crystal  symmetry  case  functional  result
MgZn3Te4  P3m1  (11-20) surface, 4.3 Å film  hybrid DFT (HSE06)  mean distance to the nearest neighbour 2.600 Å; distance between the film's outermost nuclei 2.862 Å; shortest distance between two atoms 2.579 Å
nickel bismuth telluride (Ni3Bi2Te2)  C2/m, monoclinic  (001)-oriented surface, 11.5 Å slab  DFT (r2SCAN)  mean distance to the nearest neighbour 2.580 Å; distance between the film's outermost nuclei 9.207 Å; shortest distance between two atoms 2.441 Å
lanthanum zinc aluminum silicide (La3ZnAl3Si2)  P-62m, hexagonal  (10-10)-oriented surface, 12.5 Å slab  DFT (r2SCAN)  mean distance to the nearest neighbour 2.785 Å; distance between the film's outermost nuclei 11.44 Å; shortest distance between two atoms 2.569 Å
Zr4AuGa  P4/mcc  (101) surface, 6.3 Å film  DFT (r2SCAN)  mean distance to the nearest neighbour 2.802 Å; distance between the film's outermost nuclei 4.649 Å; shortest distance between two atoms 2.716 Å
TiGa2  -  (001) film, about 12 Å thick, with Ge for the outermost Ga  DFT-PBEsol  mean distance to the nearest neighbour 2.682 Å; height between the outermost atoms 10.55 Å; distance from a replaced site to the nearest atom of the rest of the film 2.774 Å
Y2ScAu2  P4/mbm  (101) surface, 11.8 Å film  DFT (r2SCAN)  mean distance to the nearest neighbour 2.886 Å; distance between the film's outermost nuclei 10.98 Å; shortest distance between two atoms 2.808 Å
Ti2TaAl9  C2/m  (100) surface, 20.5 Å film  DFT (r2SCAN)  mean distance to the nearest neighbour 2.688 Å; distance between the film's outermost nuclei 18.62 Å; shortest distance between two atoms 2.634 Å
PdIn intermetallic  P213, cubic  (001)-oriented surface, 10.4 Å slab  DFT (r2SCAN)  mean distance to the nearest neighbour 2.706 Å; distance between the film's outermost nuclei 8.700 Å; shortest distance between two atoms 2.651 Å
Ru3Rh3Co2 intermetallic  R-3m, rhombohedral  (11-20)-oriented surface, 4.0 Å slab  DFT-PBEsol  mean distance to the nearest neighbour 2.434 Å; distance between the film's outermost nuclei 2.497 Å; shortest distance between two atoms 2.227 Å
lead oxide (Pb3O4)  Pbam, orthorhombic  (100)-oriented surface, 13.6 Å slab  hybrid DFT (HSE06)  mean distance to the nearest neighbour 2.199 Å; distance between the film's outermost nuclei 12.68 Å; shortest distance between two atoms 2.115 Å
zirconium sulfide (ZrS)  P4/nmm, tetragonal  (100)-oriented surface, 12.5 Å slab  DFT (r2SCAN)  mean distance to the nearest neighbour 2.569 Å; distance between the film's outermost nuclei 11.16 Å; shortest distance between two atoms 2.482 Å
Zr6MoRh intermetallic  I4/mmm, tetragonal  (100)-oriented surface, 4.6 Å slab  DFT (r2SCAN)  mean distance to the nearest neighbour 2.736 Å; distance between the film's outermost nuclei 2.328 Å; shortest distance between two atoms 2.626 Å
SrMgAu5  I-4m2  (100) surface, 14.3 Å film  DFT (r2SCAN)  mean distance to the nearest neighbour 2.818 Å; distance between the film's outermost nuclei 13.35 Å; shortest distance between two atoms 2.676 Å
Rb2Cd2OSe2  C2/m  (010) surface, 6.4 Å film  hybrid DFT (HSE06)  mean distance to the nearest neighbour 2.444 Å; distance between the film's outermost nuclei 4.842 Å; shortest distance between two atoms 2.022 Å
Ti2In5 intermetallic  P4/mbm, tetragonal  (100)-oriented surface, 14.9 Å slab  DFT (r2SCAN)  mean distance to the nearest neighbour 2.922 Å; distance between the film's outermost nuclei 14.19 Å; shortest distance between two atoms 2.858 Å
CaZrIr2Al intermetallic  I-4m2, tetragonal  (100)-oriented surface, 4.2 Å slab  DFT (r2SCAN)  mean distance to the nearest neighbour 2.537 Å; distance between the film's outermost nuclei 2.595 Å; shortest distance between two atoms 2.419 Å
ZrP2O7  Pnnm  (001) surface, 10.9 Å film  DFT (r2SCAN)  mean distance to the nearest neighbour 1.567 Å; distance between the film's outermost nuclei 11.07 Å; shortest distance between two atoms 1.449 Å
Mg4Rh5Zn  P4/mmm  (110) surface, 6.5 Å film  DFT (r2SCAN)  mean distance to the nearest neighbour 2.605 Å; distance between the film's outermost nuclei 4.540 Å; shortest distance between two atoms 2.485 Å
actinium lanthanum sulfide (AcLaS4)  Cm, monoclinic  (010)-oriented surface, 12.9 Å slab  hybrid DFT (HSE06)  mean distance to the nearest neighbour 2.599 Å; distance between the film's outermost nuclei 10.48 Å; shortest distance between two atoms 2.104 Å
yttrium tungsten nitride (YWN2)  Pnma, orthorhombic  (001)-oriented surface, 5.2 Å slab  DFT (r2SCAN)  mean distance to the nearest neighbour 2.074 Å; distance between the film's outermost nuclei 4.860 Å; shortest distance between two atoms 1.927 Å
Ca2Pd2Bi intermetallic  -  thin film exposing the (100) face, film thickness ~8 Å, plane indexed on the ordered lattice, Sr replacing the outermost Ca atoms  DFT-PBEsol  mean distance to the nearest neighbour 2.867 Å; height between the outermost atoms 6.580 Å; distance from a replaced site to the nearest atom of the rest of the film 3.004 Å
TaCo6Al5 intermetallic  Cmmm, orthorhombic  (010)-oriented surface, 6.1 Å slab  DFT-PBEsol  mean distance to the nearest neighbour 2.444 Å; distance between the film's outermost nuclei 4.235 Å; shortest distance between two atoms 2.399 Å
manganese tin fluoride (Mn2SnF6)  P-31m, trigonal  (11-20)-oriented surface, 8.3 Å slab  hybrid DFT (HSE06)  mean distance to the nearest neighbour 2.093 Å; distance between the film's outermost nuclei 7.603 Å; shortest distance between two atoms 2.022 Å
Rh5Ge3  Pbam  (100) surface, 13.5 Å film  DFT (r2SCAN)  mean distance to the nearest neighbour 2.435 Å; distance between the film's outermost nuclei 12.43 Å; shortest distance between two atoms 2.362 Å